{"compound": "HgCdSTe", "space_group": "P3m1", "method": "PBEsol+D3(BJ)", "ΔE_f [eV per atom]": -0.29}
{"compound": "CaMgAu₂In₂", "space_group": "P3̄m1, trigonal", "method": "PET-MAD-S 1.6 (machine-learned potential)", "ΔE_f [eV per atom]": -0.57}